Calculated properties

When Rb₂FeBr₅ (I4mm) is calculated with DFT-HSE06 (remark: not the ground state), the theoretical E_gap is 2.48 eV.

When Y₄Hf₃Si₃O₁₈ (Cm) is calculated with GW (G0W0@r2SCAN), the theoretical E_gap is 5.81 eV.

When LaAg₄Al₃ (R3̄m) (at the lattice parameters of LaPd₄Al₃) is calculated with vdW-DF-C09, the theoretical E_gap is 0.00 eV.

We ran DFT-r2SCAN on Nb3S5 (P1) and found that its theoretical E_gap is 0.00 eV.

We ran PBEsol+SOC on H₄NiO₂Br₂ (C2/m) and found that its theoretical E_gap is 0.63 eV.

When a nanosheet of ordered PbS₀.₅Se₀.₅ (-0.8% equibiaxial in-plane strain) is calculated with HSEsol, the theoretical E_gap is 1.77 eV.

We ran DFT-HSE06 on Sr4SeTe3 (Cmmm) (+2.4% uniaxial strain along [100], other dimensions held) and found that its theoretical E_gap is 2.48 eV.

When CaZn₃Se₃Te (R3m) is calculated with GW (G0W0@r2SCAN), the theoretical E_gap is 2.07 eV.

When C₇H₅NO₅ (P1̄) is calculated with M06-SX, the theoretical E_gap is 3.93 eV.

We ran DFT-HSE06 on Mg5HgSe3Te3 (P3m1) and found that its theoretical E_gap is 1.55 eV.

When Ca₂Ga₂O₅ (Ima2) (+1.2% [010] uniaxial strain) is calculated with DFT-HSE06, the theoretical E_gap is 3.88 eV.

We ran TASK on CuTi₄Al₅ (P4/mmm) (sheared by +2.25% between the [001] and [110] axes) and found that its theoretical E_gap is 0.00 eV.

We ran evGW0@r2SCAN on NaBaTiBiO₆ (F4̄3m) ((001) in-plane biaxial strain of +0.5%) and found that its theoretical E_gap is 2.68 eV.

We ran DFT-r2SCAN on Ru6CoCu (Pm-3) and found that its theoretical E_gap is 0.00 eV.

When Cd6Cu (R-3) is calculated with DFT-r2SCAN, the theoretical E_gap is 0.00 eV.

We ran DFT-PBEsol on Zn2AgS4 (Fd-3m) and found that its theoretical E_gap is 0.00 eV.

When Cu2ZnGeTe4 (C2) is calculated with DFT-r2SCAN (remark: doubtful: the gap is so narrow that the bands may be crossed or inverted), the theoretical E_gap is 0.03 eV.

We ran DFT-r2SCAN on Ti4MoAl3 (P4/mmm) (on the lattice of Ti4MoRu3) and found that its theoretical E_gap is 0.00 eV.

We ran DFT-HSE06 on MgBeSe₂ (I4̄2d) and found that its theoretical E_gap is 3.68 eV.

We ran GW (G0W0@r2SCAN) on Ag₂TiCl₆ (R3̄) (at the lattice parameters of Ag₂ZrCl₆) and found that its theoretical E_gap is 3.13 eV.

We ran LAK on HfRu₃C (Pm3̄m) ((110) in-plane biaxial strain of -1.6%) and found that its theoretical E_gap is 0.00 eV.

When a nanosheet of WMo₂ReS₈ is calculated with GFN1-xTB (tight binding), the theoretical E_gap is 0.00 eV.

We ran WC on WMnFeAl (F4̄3m) and found that its theoretical E_gap is 0.00 eV.

When XeF4 (I4/m) (+4.5% shear strain between [001] and [110]) is calculated with DD-r2SCANH, the theoretical E_gap is 7.92 eV.